| crystal | case | method | remark | result |
|---|---|---|---|---|
| 8-formula-unit perovskite BaTiO3 cell containing 2 Nd in place of Ba and 1 vacant Ba site | lowest-energy configuration located, stress-free, space-group symmetry P4mm, a_pc ≤ b_pc ≤ c_pc, clamped single domain at 0 K | r2SCAN+rVV10 with PBEsol's Born charges and ε∞ | this method missed its lab check; a very soft mode makes the permittivity uncertain along one axis; the cell is polar, so this may be a frozen ferroelectric's response | mean static permittivity 750; static permittivity along a 1110; static permittivity along b 1110; static permittivity along c 40.9 |
| t-phase (P42/nmc) HfO2 with La and Y dopants on 3.12% and 3.12% of the cation sites and compensating vacancies on 1.56% of the O sublattice | fully relaxed, single Hf30LaYO63 SQS | DFT-LDA | the same calculation in r2SCAN+rVV10 missed its lab check; the tetragonal cell is distorted, and is tetragonal only on average | mean static permittivity (at fixed strain) 27.9; lowest principal static permittivity (at fixed strain) 21.9; middle principal static permittivity (at fixed strain) 29.7; highest principal static permittivity (at fixed strain) 32.2 |
| polar orthorhombic (Pca21) HfO2 with Y on 9.38% of the cation sites and V on 9.38% of the cation sites | stress-free, one quasi-random Hf26Y3V3O64 cell | r2SCAN+rVV10 | the cell is held, and may deform if free; linear only in small fields; functionals disagree widely | mean static permittivity (at fixed strain) 46.5; static permittivity along the long axis a (at fixed strain) 40.9; static permittivity along b (at fixed strain) 42.5; static permittivity along the polar axis c (at fixed strain) 56.2 |
| polar Pca2₁ Hf0.5Zr0.5O2 with cation-site La and anion-site H fractions of 3.12% and 1.56% respectively | fully relaxed, single Zr16Hf15LaO63H SQS | r²SCAN | - | mean static permittivity (at fixed strain) 23.9; static permittivity along the long axis a (at fixed strain) 20.7; static permittivity along b (at fixed strain) 25.9; static permittivity along the polar axis c (at fixed strain) 25.3 |
| monoclinic Hf0.5Zr0.5O2 (P21/c) alloyed with Ti at 12.5% of the metal sites | on a (001) polar-phase template at -2% epitaxial strain, in its own energetically favored orientation, one Hf14Zr14Ti4O64 quasirandom configuration | r²SCAN | not checked against measurements | mean static permittivity (at fixed strain) 20.4; static permittivity normal to the film (at fixed strain, with its long axis along the film's normal and its twofold axis in the film's plane) 16.6; mean optical permittivity 4.98; lowest principal static permittivity (at fixed strain) 16.0; middle principal static permittivity (at fixed strain) 22.4; highest principal static permittivity (at fixed strain) 22.9 |
| P21/c HfO2 with 12.5% of the cations replaced by La and 6.25% by Mo | fully relaxed, single Hf26La4Mo2O64 SQS | DFT-LDA | the monoclinic phase is strongly distorted | mean static permittivity (at fixed strain) 24.0; lowest principal static permittivity (at fixed strain) 18.1; middle principal static permittivity (at fixed strain) 26.5; highest principal static permittivity (at fixed strain) 27.5 |
| polar Pca2₁ ZrO2 with cation-site La and anion-site H fractions of 3.12% and 1.56% respectively | fully relaxed, single Zr31LaO63H SQS | GGA-PBEsol | - | mean static permittivity (at fixed strain) 26.5; static permittivity along the long axis a (at fixed strain) 22.7; static permittivity along b (at fixed strain) 28.9; static permittivity along the polar axis c (at fixed strain) 27.9 |
| polar Pca2₁ Hf0.5Zr0.5O2 with cation-site Sc and anion-site H fractions of 6.25% and 3.12% respectively | fully relaxed, single Hf15Zr15Sc2O62H2 SQS | r²SCAN | - | mean static permittivity (at fixed strain) 23.1; static permittivity along the long axis a (at fixed strain) 20.1; static permittivity along b (at fixed strain) 24.5; static permittivity along the polar axis c (at fixed strain) 24.8 |
| tetragonal (P42/nmc) Hf0.5Zr0.5O2 co-doped with 3.12 at.% Ca and 3.12 at.% W (cation basis) | fully relaxed, single Hf15Zr15CaWO64 SQS | GGA-PBEsol | the same calculation in r2SCAN+rVV10 missed its lab check; linear only in small fields | mean static permittivity (at fixed strain) 53.5; lowest principal static permittivity (at fixed strain) 21.4; middle principal static permittivity (at fixed strain) 59.6; highest principal static permittivity (at fixed strain) 79.4 |
| LaLuO3 perovskite | (110) epilayer, biaxial strain 0%, SG P-1, pseudocubic a ≤ b, single domain, T = 0 K, const. strain | GGA-PBEsol | not checked against measurements | mean static permittivity 31.9; static permittivity normal to the film 33.8; static permittivity along a 28.8; static permittivity along b 38.0; static permittivity along c 29.0 |
| t-phase Hf0.5Zr0.5O2 (P42/nmc) with 6.25% Ba (cation-site basis) and 3.12% compensating O vacancies (O-site basis) | on a (111) polar-phase template at 0% epitaxial strain, in its own energetically favored orientation, one Hf15Zr15Ba2O62 quasirandom configuration | DFT-LDA | the same calculation in r2SCAN+rVV10 missed its lab check; the tetragonal cell is distorted, and is tetragonal only on average | mean static permittivity (at fixed strain) 28.1; static permittivity normal to the film (at fixed strain, with its fourfold axis at about 55° to the film's normal) 28.1; lowest principal static permittivity (at fixed strain) 24.8; middle principal static permittivity (at fixed strain) 28.0; highest principal static permittivity (at fixed strain) 31.5 |
| monoclinic (P21/c) ZrO2 with Ge on 3.12% of the cation sites and Ce on 3.12% of the cation sites | stress-free, one quasi-random Zr30GeCeO64 cell | GGA-PBEsol | - | mean static permittivity (at fixed strain) 21.0; lowest principal static permittivity (at fixed strain) 17.6; middle principal static permittivity (at fixed strain) 21.5; highest principal static permittivity (at fixed strain) 23.8 |
| tetragonal (P42/nmc) Hf0.5Zr0.5O2 with Y on 6.25% of the cation sites and Cl on 3.12% of the anion sites | stress-free, one quasi-random Hf15Zr15Y2O62Cl2 cell | r²SCAN | the same calculation in r2SCAN+rVV10 missed its lab check; the tetragonal cell is distorted, and is tetragonal only on average | mean static permittivity (at fixed strain) 47.6; lowest principal static permittivity (at fixed strain) 19.8; middle principal static permittivity (at fixed strain) 55.0; highest principal static permittivity (at fixed strain) 68.1 |
| Tm-substituted m-phase HfO2 (P21/c) with a Tm cation fraction of 6.25% and a compensating O-vacancy fraction of 1.56% | fully relaxed, single Hf30Tm2O63 SQS | GGA-PBEsol | - | mean static permittivity (at fixed strain) 18.0; lowest principal static permittivity (at fixed strain) 15.0; middle principal static permittivity (at fixed strain) 18.7; highest principal static permittivity (at fixed strain) 20.3 |
| tetragonal (P42/nmc) HfO2 co-doped with 3.12 at.% Sr and 6.25 at.% Ta (cation basis) | fully relaxed, single Hf29Ta2SrO64 SQS | r²SCAN | the same calculation in r2SCAN+rVV10 missed its lab check; the tetragonal cell is distorted, and is tetragonal only on average | mean static permittivity (at fixed strain) 29.3; lowest principal static permittivity (at fixed strain) 23.7; middle principal static permittivity (at fixed strain) 31.1; highest principal static permittivity (at fixed strain) 33.2 |
| P21/c HfO2 with 12.5% of the cations replaced by Y and 6.25% by Mo | fully relaxed, single Hf26Y4Mo2O64 SQS | r2SCAN+rVV10 | - | mean static permittivity (at fixed strain) 19.0; lowest principal static permittivity (at fixed strain) 15.1; middle principal static permittivity (at fixed strain) 20.0; highest principal static permittivity (at fixed strain) 21.8 |
| perovskite BaZrO3:La,Na (1 La_Ba + 1 Na_Ba per 8 f.u.) | lowest-energy configuration located, stress-free, space-group symmetry P-4m2, a_pc ≤ b_pc ≤ c_pc, clamped single domain at 0 K | DFT-LDA | the same calculation in r2SCAN+rVV10 missed its lab check | mean static permittivity 46.5; static permittivity along a 45.5; static permittivity along b 45.5; static permittivity along c 48.4 |
| tetragonal (P42/nmc) HfO2 co-doped with 3.12 at.% Sc and 3.12 at.% V (cation basis) | fully relaxed, single Hf30ScVO64 SQS | HSE | the same calculation in r2SCAN+rVV10 missed its lab check; the tetragonal cell is distorted, and is tetragonal only on average; the cell is held, and may deform if free; linear only in small fields; functionals disagree widely | mean static permittivity (at fixed strain) 28.2; lowest principal static permittivity (at fixed strain) 18.5; middle principal static permittivity (at fixed strain) 31.2; highest principal static permittivity (at fixed strain) 34.7 |
| vacancy-compensated N-doped tetragonal Hf0.5Zr0.5O2 (P42/nmc), with N on 3.12% of anion sites and vacancies on 1.56% of O sites | on a (111) polar-phase template at 0% epitaxial strain, in its own energetically favored orientation, one Hf16Zr16O61N2 quasirandom configuration | DFT-LDA | the same calculation in r2SCAN+rVV10 missed its lab check; linear only in small fields | mean static permittivity (at fixed strain) 42.0; static permittivity normal to the film (at fixed strain, with its fourfold axis at about 55° to the film's normal) 42.9; lowest principal static permittivity (at fixed strain) 20.8; middle principal static permittivity (at fixed strain) 50.1; highest principal static permittivity (at fixed strain) 55.2 |
| rock-salt MgO with 2 Ga and 2 Li on Mg sites in a 16-formula-unit supercell | lowest-energy configuration located, stress-free, space-group symmetry P4/mmm, a_pc ≤ b_pc ≤ c_pc, clamped single domain at 0 K | DFT-LDA | the same calculation in r2SCAN+rVV10 missed its lab check; r2SCAN+rVV10 misses the rise in permittivity seen in real (Be,Mg)O films | mean static permittivity 11.8; static permittivity along a 12.9; static permittivity along b 11.2; static permittivity along c 11.2 |
| monoclinic (P21/c) HfO2 with C on 1.56% of the anion sites and compensating vacancies on 1.56% of the O sites | stress-free, Hf32CO62 cell | GGA-PBEsol | - | mean static permittivity (at fixed strain) 18.2; lowest principal static permittivity (at fixed strain) 15.5; middle principal static permittivity (at fixed strain) 19.0; highest principal static permittivity (at fixed strain) 20.3 |
| P21/c HfO2 with 3.12% of the cations replaced by Ca and 3.12% by Mo | fully relaxed, single Hf30CaMoO64 SQS | r²SCAN | - | mean static permittivity (at fixed strain) 18.5; lowest principal static permittivity (at fixed strain) 15.0; middle principal static permittivity (at fixed strain) 19.3; highest principal static permittivity (at fixed strain) 21.2 |
| superlattice of alternating (001) layers of anatase TiO2 and ZrO2 | 2/1 SL, zero-stress cell, C2/c, axes of ideal anatase ordered a ≤ b, single domain at 0 K, mechanically clamped | DFT-LDA | the same calculation in r2SCAN+rVV10 missed its lab check; one mode may be slightly unstable | mean static permittivity 39.9; static permittivity normal to the layers 21.4; static permittivity along a 49.1; static permittivity along b 49.1; static permittivity along c 21.4 |
| tetragonal (P42/nmc) ZrO2 with Sc on 6.25% of the cation sites and W on 3.12% of the cation sites | stress-free, one quasi-random Zr29Sc2WO64 cell | DFT-LDA | the same calculation in r2SCAN+rVV10 missed its lab check; the cell is held, and may deform if free | mean static permittivity (at fixed strain) 41.8; lowest principal static permittivity (at fixed strain) 22.8; middle principal static permittivity (at fixed strain) 49.2; highest principal static permittivity (at fixed strain) 53.5 |
| perovskite CaTiO3 with 2 Er substituting for Ti and 1 O vacancy per 8 formula units | most stable configuration found, fully relaxed, P1 symmetry, pseudocubic a ≤ b ≤ c, clamped single-domain values at 0 K | GGA-PBEsol | the same calculation in r2SCAN+rVV10 missed its lab check; the cell is polar, so this may be a frozen ferroelectric's response; r2SCAN+rVV10 overestimates undoped CaTiO3's permittivity | mean static permittivity 34.8; static permittivity along a 47.2; static permittivity along b 32.7; static permittivity along c 24.3 |
| polar orthorhombic (Pca21) HfO2 with Sr on 3.12% of the cation sites and Nb on 6.25% of the cation sites | stress-free, one quasi-random Hf29Nb2SrO64 cell | HSE | - | mean static permittivity (at fixed strain) 22.5; static permittivity along the long axis a (at fixed strain) 19.7; static permittivity along b (at fixed strain) 24.8; static permittivity along the polar axis c (at fixed strain) 23.0 |
| monoclinic (P21/c) HfO2 with Mg on 6.25% of the cation sites and compensating vacancies on 3.12% of the O sites | clamped to the polar phase's (111) plane at -2% biaxial strain, in its own lowest orientation, one quasi-random Hf30Mg2O62 cell | r²SCAN | not checked against measurements; the monoclinic phase is strongly distorted | mean static permittivity (at fixed strain) 20.1; static permittivity normal to the film (at fixed strain, with its long axis at about 55° to the film's normal, its twofold axis at about 55° to the film's normal and the normal within its acute angle) 19.7; mean optical permittivity 4.44; lowest principal static permittivity (at fixed strain) 15.6; middle principal static permittivity (at fixed strain) 19.9; highest principal static permittivity (at fixed strain) 24.7 |
| Lu-substituted m-phase HfO2 (P21/c) with a Lu cation fraction of 6.25% and a compensating O-vacancy fraction of 1.56% | on a (111) polar-phase template at +2% epitaxial strain, in its own energetically favored orientation, one Hf30Lu2O63 quasirandom configuration | DFT-LDA | not checked against measurements | mean static permittivity (at fixed strain) 18.1; static permittivity normal to the film (at fixed strain, with its long axis at about 55° to the film's normal, its twofold axis at about 55° to the film's normal and the normal within its obtuse angle) 18.5; mean optical permittivity 5.08; lowest principal static permittivity (at fixed strain) 15.3; middle principal static permittivity (at fixed strain) 19.0; highest principal static permittivity (at fixed strain) 20.0 |
| polar orthorhombic (Pca21) Hf0.25Zr0.75O2 with Al on 6.25% of the cation sites and compensating vacancies on 1.56% of the O sites | fully relaxed, single Zr23Hf7Al2O63 SQS | r²SCAN | - | mean static permittivity (at fixed strain) 27.9; static permittivity along the long axis a (at fixed strain) 20.8; static permittivity along b (at fixed strain) 28.4; static permittivity along the polar axis c (at fixed strain) 34.5 |
| rock-salt MgO with 1 Nb and 3 Li on Mg sites in a 16-formula-unit supercell | lowest arrangement found, stress-free, space group Fmm2, pseudocubic axes a ≤ b ≤ c, single domain at 0 K and fixed strain | GGA-PBEsol | the same calculation in r2SCAN+rVV10 missed its lab check; r2SCAN+rVV10 misses the rise in permittivity seen in real (Be,Mg)O films | mean static permittivity 14.1; static permittivity along a 13.9; static permittivity along b 14.2; static permittivity along c 14.2 |
| polar orthorhombic (Pca21) HfO2 with Ca on 3.12% of the cation sites and W on 3.12% of the cation sites | fully relaxed, single Hf30CaWO64 SQS | DFT-LDA | - | mean static permittivity (at fixed strain) 21.7; static permittivity along the long axis a (at fixed strain) 19.6; static permittivity along b (at fixed strain) 23.9; static permittivity along the polar axis c (at fixed strain) 21.6 |
| tetragonal (P42/nmc) Hf0.5Zr0.5O2 co-doped with 12.5 at.% La and 6.25 at.% Mo (cation basis) | fully relaxed, single Hf13Zr13La4Mo2O64 SQS | DFT-LDA | the same calculation in r2SCAN+rVV10 missed its lab check; the tetragonal cell is distorted, and is tetragonal only on average | mean static permittivity (at fixed strain) 39.1; lowest principal static permittivity (at fixed strain) 27.2; middle principal static permittivity (at fixed strain) 41.9; highest principal static permittivity (at fixed strain) 48.1 |